When bronze-phase titanium dioxide (ε_biax = -1.2% in the (010) plane) is calculated with GFN1-xTB (tight binding) (remark: doubtful), the conduction-band effective mass is 2.43 m_e. Measurements on unstrained TiO2 (anatase, I41/amd) find an electron mass of 1 m_e (single crystal).
When MgBaSe2 in R-3m (P = 6 GPa) is calculated with DFT-PBE, the εs is 14.0.
We ran PBE+D3(BJ) on ordered PdTeSe0.5S0.5 in P3m1 (P3m1 site ordering, fraction of unlike pairs = 12%) and found that its E_form is -0.31 eV atom⁻¹.
We ran SevenNet-0+D3(BJ) (machine-learned potential) on YSi2NbO8 in I-4 and found that its arithmetic mean of the Voigt and Reuss shear moduli is 81.57 GPa, its E_Hill is 213.5 GPa, its C11 is 329.0 GPa, its C12 is 144.4 GPa, its C13 is 122.9 GPa and its C33 is 254.5 GPa.
When Al6WTa in P4/mmm is calculated with PET-OMat-S (machine-learned potential), the mean atomic volume is 15.6 Å³/atom.
We ran DFT (LDA) on Fe6GaAs in P-6m2 (spins ferromagnetic) and found that its N(E) within ~0.2 eV of EF is 0.905 states/eV per atom, its spin polarization near EF is -17.35 % and its highest spin moment of any atom is 2.108 μ_B.
When HfAl2SrO6 in P4/mmm (P = 2 GPa) is calculated with DFT-PBEsol, the mean atomic volume is 9.8 Å³/atom.
When spinel V3O4 is calculated with MS2, the net magnetic moment μ is 1.00 μ_B/atom.